DFT results

Calculations on I23 Bi12SiO20(100) on F-43m GaN(100) with r²SCAN+rVV10 with HSE06 band edges yield a valence band offset Ev(film) − Ev(substrate) of -0.17 eV. With DFT-HSE06, we obtain for the ZnGeAs2(100)/Ge(100) interface, lattice match 2 (remark: this method missed its lab check) a valence band offset Ev(film) − Ev(substrate) of -0.18 eV and a conduction band offset Ec(film) − Ec(substrate) of 0.15 eV.